Compound  System  Functional  Remark  Segregation energy relative to the same defect in bulk TiSi2 (negative = favourable) [eV]
diffusion of the pair of substitutional Mn and a vacancy on Ti sites along the (131) twin boundary in C54 TiSi2  axes ordered a < b < c  RPBE  not checked against measurements  -1.18